SOGGA predicts that orthorhombic Al₇CoTa₂Ti₂ [Imm2] has an electronic density of states near the Fermi level (within about 0.4 eV) of 0.589 states/eV per atom, a spin polarisation in the vicinity of the Fermi level of -2.34 % and a largest local magnetic moment (spin contribution) of 0.505 Bohr magnetons.